DFT results

Crystal; System; Method; Remark; Interatomic distance between bonded Cl and B atoms [Å]; Height relative to the topmost heavy atom of the surface before adsorption [Å]
beta-Si3N4 (10-10) (clean surface); "Cl atom (in BCl2; bonded to B; one of 2 alike) of reacted BCl3 (split into BCl2 (on N) and Cl (on Si)), adsorption density 0.76 nm⁻²"; r²SCAN+rVV10; other products may be lower; 1.75; 2.5